| formula | symmetry | system | theory | remark | result |
|---|---|---|---|---|---|
| Rb2AuBr4 | P4/mmm | - | PBEsol | - | elastic Debye temperature 117.9 K |
| Rh4InSn6 | I-42m | (001) surface, 9.7 Å film | PBEsol | - | work function 4.63 eV |
| (100) VBiO₃ surface | #62 | 8.4 Å thick film | PBEsol | - | surface energy 0.93 J/m² |
| (101) Ti₃InAl₂ surface | #123 | 8.4 Å thick film | HSE06 | doubtful: it includes the strain energy of another functional's geometry | surface energy 1.88 J/m² |
| (100) CsCuCoS₂ surface | #119 | 3.8 Å thick film | r2SCAN | doubtful | spin polarisation near the Fermi level 22.87 % |
| (001) InAlPSb surface | #11 | 9.7 Å thick film | PBEsol | - | density of states within about 0.2 eV of the Fermi level 0.444 states/eV per atom |
| Cd₂Sn₂BiSb₃ | #5 | - | PET-MAD-S 1.6 (machine-learned potential) | - | formation energy -0.06 eV per atom |
| Ba3Sc2TaO9 | P-3m1 | neutral Ba-on-Sc antisite, 30-atom cell | HSE06 | - | density of states within about 0.4 eV of the Fermi level 0.234 states/eV per atom |
| BaSr₄SnS₆ | #12 | - | HSE06 | - | volume 28.0 Å³ per atom |
| Sr₅Pd₂Sn | #69 | neutral tin self-interstitial (Snᵢ), 32-atom simulation cell | HISS | doubtful: a label or description may not fit the structure that was computed | density of states within about 0.4 eV of the Fermi level 0.429 states/eV per atom |
| Pd₃AuZn₄ | #123 | - | PET-OMat-S (machine-learned potential) | - | lowest optical phonon at the zone centre (negative if imaginary) 45.18 cm⁻¹ |
| SbAs₃Se₆ | #26 | - | PET-OMat-S+D3(BJ) (machine-learned potential) | - | formation energy -0.13 eV per atom |
| Fe₁₁Ge₅ | #221 | - | PBEsol | - | density of states within about 0.4 eV of the Fermi level 0.940 states/eV per atom; spin polarisation near the Fermi level 15.09 %; largest spin moment on one atom 2.627 μB |
| (100) Li₃UO₄ surface | #139 | 4.4 Å thick film | PBEsol+U | - | magnetic moment 0.12 μB per atom |
| orthorhombic MgSiN2 | Pna21 | Hf substituting for Mg, 1 in 8 | HSE06 | - | lattice constant a 5.294 Å; lattice constant b 6.511 Å; lattice constant c 4.990 Å; mean distance from the doped site to its 4 nearest neighbours 2.235 Å; change in volume per atom 1.696 % |
| HfNb2WN4 | P-6m2 | (11-20) surface, 5.9 Å film | r2SCAN+SOC | - | density of states within about 0.2 eV of the Fermi level 0.523 states/eV per atom |
| CaH₂ (calcium dihydride) | #225 | - | LDA | - | reflectance at 589 nm 14.48 %; refractive index at 589 nm 2.228; extinction coefficient at 589 nm 0.003; refractive index at 193 nm 1.923; extinction coefficient at 193 nm 0.905 |
| Hf6VSb2 | P-62m | - | OFR2 | - | density of states within about 0.4 eV of the Fermi level 0.760 states/eV per atom |
| (11-20) MgAuP surface | #156 | 8.2 Å thick film | PBEsol | - | ionization energy 4.38 eV |
| (11-20) KCaBiI₆ surface | #149 | 3.9 Å thick film | r2SCAN | - | surface energy 0.17 J/m² |
| MnNi6Sb | P-6m2 | Ag substituting for Ni (site 2 of 2), 1 in 18 | HSE06 | not the ground state; doubtful: it includes the strain energy of another functional's geometry | substitution energy 0.92 eV |
| Ba₂LaTi₂O₇ | #139 | neutral interstitial hydrogen (Hᵢ), 24-atom simulation cell | PBEsol | - | density of states within about 0.4 eV of the Fermi level 0.171 states/eV per atom |
| GaAl3As4 | P3m1 | Zn substituting for Al (site 2 of 3), 1 in 12 | r2SCAN+rVV10 | doubtful: it includes the strain energy of another functional's geometry | substitution energy 1.31 eV |
| BaAu₂SiSe₄ | #23 | neutral vacant selenium site (VSe), 32-atom supercell, referenced to the pure elements | r2SCAN | - | formation energy 1.52 eV |